According to r2SCAN+rVV10, Sr2CaLaS4 (space group P2/m) has an elastic modulus c44 of 54.0 GPa, an elastic modulus c55 of 52.6 GPa, an elastic modulus c66 of 41.2 GPa, an elastic modulus c15 of -17.3 GPa, an elastic modulus c25 of 17.9 GPa and an elastic modulus c35 of -0.3 GPa.

At the r2SCAN+rVV10 level, Pd5BiSe2 (space group I4/mmm) shows an elastic modulus c11 of 94.6 GPa, an elastic modulus c12 of 26.6 GPa, an elastic modulus c13 of 39.3 GPa, an elastic modulus c33 of 51.8 GPa, an elastic modulus c44 of 22.8 GPa and an elastic modulus c66 of 14.4 GPa.

According to r2SCAN+U, monoclinic O6Si2W (space group C2/c) (remark: elastically unstable) has an elastic modulus c46 of 28.8 GPa.

At the r²SCAN level, rhombohedral Ca2Rh3Zn (space group R-3m) shows an elastic modulus c11 of 186 GPa, an elastic modulus c12 of 96.7 GPa, an elastic modulus c13 of 69.7 GPa, an elastic modulus c33 of 195 GPa, an elastic modulus c44 of 35.9 GPa and an elastic modulus c14 of 7.4 GPa.

According to r²SCAN, monoclinic O4PPr (space group P2_1/c) has an elastic modulus c46 of -14.0 GPa.

At the r2SCAN+rVV10 level, tetragonal La5SiTe4 (space group I4/m) shows an elastic modulus c11 of 127 GPa, an elastic modulus c12 of 33.1 GPa, an elastic modulus c13 of 14.7 GPa, an elastic modulus c33 of 154 GPa, an elastic modulus c44 of 17.8 GPa and an elastic modulus c66 of 33.2 GPa.

At the r2SCAN+U level, triclinic Ca6Co3O12Rh (space group P-1) shows an elastic modulus c24 of 8.9 GPa, an elastic modulus c25 of 12.3 GPa, an elastic modulus c26 of -1.5 GPa, an elastic modulus c34 of 8.6 GPa, an elastic modulus c35 of 4.3 GPa and an elastic modulus c36 of 10.8 GPa.

At the r²SCAN level, Cd2ScSbO6 (space group R3) shows an elastic modulus c11 of 316 GPa, an elastic modulus c12 of 146 GPa, an elastic modulus c13 of 110 GPa, an elastic modulus c33 of 203 GPa, an elastic modulus c44 of 82.2 GPa and an elastic modulus c14 of -6.4 GPa.